formula; functional; energy from the start [eV]
Si: silicon with 1 As, 2 N and 1 H added, in charge state +1, structure a555d3; PBEsol; -0.92